formula	symmetry	theory	bulk-to-shear modulus ratio	compressional wave velocity [km s⁻¹]	vt [km s⁻¹]	mean sound velocity vm [km s⁻¹]	characteristic Debye temperature Θ [K]	theoretical minimum κL [W/m-K]
K3TbP2O8	P2_1/m, No. 11	r2SCAN meta-GGA	1.80	5.17	2.92	3.25	402	1.1
HgPb2F6	Immm, No. 71	r2SCAN meta-GGA	4.58	3.49	1.44	1.63	191	0.55